Simulation summary

According to GAM, the Ti-Mn-Fe-Al compound TiMnFeAl [No. 216] (remark: doubtful) has a magnetic moment of 0.95 μ_B/atom.
At the GGA-PBEsol level, a neutral Co vacancy (next to 12 Co) in Ta-Co compound TaCo<sub>7</sub> [No. 225] (supercell of 32 atoms) shows an electronic DOS in a window of about ±0.4 eV centered on the Fermi energy of 1.176 states/eV per atom, a spin polarization around the Fermi energy of -50.52 % and a highest spin moment of any atom of 1.904 μ_B.